Calculated properties

glassy In40O60, Pt_In, site-to-site average by hybrid DFT (HSE06) (remark: this method missed its lab check; a learned potential made the glass) → vertical level above valence band (charge 0 to +1) 0.70 eV, vertical level below conduction band (charge 0 to +1) 1.42 eV, vertical level above valence band (charge -1 to 0) 0.92 eV, vertical level below conduction band (charge -1 to 0) 1.20 eV
glassy 84.7HfO2-5.8Y2O3-9.5MgO (mol%) by r2SCAN+rVV10 (remark: a learned potential made the glass) → harmonic heat capacity (500 K) 0.346 J/(g K), harmonic heat capacity (600 K) 0.357 J/(g K)